* cubic Rb3AgCl4 (Pm-3m, #221): GGA-PBEsol enthalpy of formation -1.49 eV per atom
* trigonal TiTaC (P3m1, #156), same cell size and shape as TiWC: GGA-PBE average DOS within approximately ±0.2 eV of the Fermi level 0.868 states/eV per atom, average Fermi velocity 2.933 10⁵ m/s
* tetragonal Ti2NbCN2 (I4mm, #107): GGA-PBEsol K0 297 GPa
* rhombohedral AlBNAs (R3m, #160): rev-vdW-DF2 frequency of the lowest Γ-point optical mode (negative values denote imaginary frequencies) 154.4 cm⁻¹